Simulation summary

Calculations on the HfZr₂Co₃(10-10) surface (space group P-3m1) (3.8 Å film) with HISS yield a mean density of states in a window of roughly ±0.2 eV centred on E_F of 0.375 states/eV per atom, a spin polarisation of the electronic states near the Fermi level of 50.82 % and a highest spin magnetic moment among all atomic sites of 1.702 μB.

Calculations on Fe2Co2Al (space group R-3m) with TASK yield a mean density of states in a window of roughly ±0.2 eV centred on E_F of 0.364 states/eV per atom, a spin polarisation of the electronic states near the Fermi level of -23.61 % and a highest spin magnetic moment among all atomic sites of 2.829 μB.

With r²SCAN+SOC, we obtain for the La₃Rh₂PtSn₃(10-10) surface (space group P-62m) (19.4 Å film) a mean density of states in a window of roughly ±0.2 eV centred on E_F of 0.556 states/eV per atom.

Calculations on the V₃W₃Ge₂(10-10) surface (space group R32) (7.9 Å film) with DFT-PBEsol yield a mean density of states in a window of roughly ±0.2 eV centred on E_F of 0.838 states/eV per atom.

With HSE12s, we obtain for the MgInAl(100) surface (space group P4/nmm) (7.7 Å film) (remark: doubtful) a mean density of states in a window of roughly ±0.2 eV centred on E_F of 0.445 states/eV per atom.

With hybrid DFT (HSE06), we obtain for the ZrRhCuIn(110) surface (space group F-43m) (9.1 Å film) a mean density of states in a window of roughly ±0.2 eV centred on E_F of 0.488 states/eV per atom.

Calculations on the LaPdSn₂(100) surface (space group Cmcm) (11.2 Å film) with DFT-PBEsol yield a mean density of states in a window of roughly ±0.2 eV centred on E_F of 0.684 states/eV per atom.

With DFT-PBEsol, we obtain for the copper molybdate-III(001) surface (11.6 Å film) (remark: not the ground state; doubtful: two programs disagree under PBEsol) a mean density of states in a window of roughly ±0.2 eV centred on E_F of 0.260 states/eV per atom, a spin polarisation of the electronic states near the Fermi level of -31.54 % and a highest spin magnetic moment among all atomic sites of 0.517 μB.

Calculations on BaMg2AuSi (space group I4mm) with WC yield a mean density of states in a window of roughly ±0.2 eV centred on E_F of 0.407 states/eV per atom.

Calculations on the AgCuAu₂Sn₂(010) surface (space group Cmme) (6.6 Å film) with HSEsol (remark: doubtful) yield a mean density of states in a window of roughly ±0.2 eV centred on E_F of 0.243 states/eV per atom.

Calculations on the RhAu₄(100) surface (space group I4/m) (9.5 Å film) with DFT-PBEsol yield a mean density of states in a window of roughly ±0.2 eV centred on E_F of 1.003 states/eV per atom.

With DFT-PBEsol, we obtain for the (11-20) surface of BaRhCu2 (space group R3m) (8.6 Å film) a mean density of states in a window of roughly ±0.2 eV centred on E_F of 0.536 states/eV per atom.

Calculations on the Pd₃Se₂(0001) surface (space group R32) (13.0 Å film) with DFT-PBEsol yield a mean density of states in a window of roughly ±0.2 eV centred on E_F of 0.670 states/eV per atom.

With SG4, we obtain for a thin film exposing the (100) face of YZnSn₂ (about 9 Å thick) a mean density of states in a window of roughly ±0.2 eV centred on E_F of 0.524 states/eV per atom.

With hybrid DFT (HSE06), we obtain for a thin film exposing the (110) face of MnPd₄Cu₄ (about 11 Å thick (on the ordered crystal's own axes), with Au for the outermost Cu) a mean density of states in a window of roughly ±0.2 eV centred on E_F of 0.276 states/eV per atom, a spin polarisation of the electronic states near the Fermi level of -2.93 % and a highest spin magnetic moment among all atomic sites of 4.314 μB.

Calculations on the SrNi₂Si₂(101) surface (space group I4/mmm) (3.7 Å film) with DFT (LDA) (remark: doubtful) yield a mean density of states in a window of roughly ±0.2 eV centred on E_F of 0.582 states/eV per atom.

With HISS, we obtain for the ScCuIn(11-20) surface (space group P6₃/mmc) (9.0 Å film) a mean density of states in a window of roughly ±0.2 eV centred on E_F of 0.548 states/eV per atom.

Calculations on the MoIr₅(100) surface (space group C2/m) (12.2 Å film) with r²SCAN+SOC yield a mean density of states in a window of roughly ±0.2 eV centred on E_F of 0.960 states/eV per atom.

With vdW-DF, we obtain for the (110) surface of CrMnAl2 (space group P4mm) (10.2 Å film) a mean density of states in a window of roughly ±0.2 eV centred on E_F of 0.675 states/eV per atom.

Calculations on the LaCuAlSi₂(100) surface (space group I-4m2) (6.1 Å film) with HSEsol yield a mean density of states in a window of roughly ±0.2 eV centred on E_F of 0.472 states/eV per atom.

With DFT (LDA), we obtain for the PtSeTe(001) surface (space group P2₁/m) (13.6 Å film) (remark: doubtful) a mean density of states in a window of roughly ±0.2 eV centred on E_F of 0.367 states/eV per atom.

Calculations on the Ir₃Ga₂Al(110) surface (space group P4/mmm) (8.5 Å film) with DFT-PBEsol (remark: doubtful) yield a mean density of states in a window of roughly ±0.2 eV centred on E_F of 0.453 states/eV per atom.

Calculations on the (11-20) surface of Sc2C (space group R-3m) (13.2 Å film) with hybrid DFT (HSE06) yield a mean density of states in a window of roughly ±0.2 eV centred on E_F of 0.445 states/eV per atom.

With DFT-PBEsol, we obtain for the La₂RuFeSi₄(010) surface (space group Amm2) (4.2 Å film) a mean density of states in a window of roughly ±0.2 eV centred on E_F of 0.739 states/eV per atom.